Computed values

| Compound | Symmetry | Theory | Electronic density of states at the Fermi level N(EF) [per eV per atom] |
|---|---|---|---|
| monoclinic Se6TiV2 | C2/m | r2SCAN+rVV10 | 0.25 |
| orthorhombic Al2Fe | Cmcm | r²SCAN | 0.22 |
| NbS2 | P-6m2 | r2SCAN+rVV10 | 0.49 |
| tetragonal CuNi9Sb2 | P4/mmm | r²SCAN | 0.39 |
| monoclinic AgC3Sc6 | P21/m | r²SCAN | 0.63 |
| rhombohedral Ca2Cu9Y | R-3m | r²SCAN | 0.49 |
| BaSrCuS3 | Cmcm | r2SCAN+rVV10 | 0.62 |
| Ca2CuZn5 | Cmcm | r²SCAN | 0.44 |
| Mg3AlSn2 | Cmmm | r²SCAN | 0.36 |
| orthorhombic SSc2 | Pnma | r²SCAN | 0.66 |
| trigonal La2Mn3O9Sr | P-3c1 | r2SCAN+U | 0.072 |
| cubic HgSc2Tl | Fm-3m | r²SCAN | 0.53 |